| Crystal | Space group | System | Functional | Remark | Result |
|---|---|---|---|---|---|
| calcium ruthenium trioxide | - | (001)-cut slab, slab thickness of about 8 Å | optPBE-vdW | doubtful | electron work function 4.48 eV |
| Pd3Au2In2 intermetallic | R-3m, rhombohedral | neutral Pd vacancy (14-fold site), 28 atoms per supercell | GGA-PBEsol | - | electronic DOS in a window of about ±0.4 eV centered on the Fermi energy 0.350 states/eV per atom |
| scandium manganese fluoride (ScMnF5) | C2/c, monoclinic | neutral F vacancy (site 1 of 3), 28-atom simulation cell, with respect to the elemental phases | r²SCAN | - | defect formation enthalpy ΔH_f 6.57 eV |
| MgSc14Hf intermetallic | P4/mmm, tetragonal | neutral Sc vacancy (site 4 of 5), 32 atoms per supercell | r²SCAN | - | electronic DOS in a window of about ±0.4 eV centered on the Fermi energy 1.640 states/eV per atom |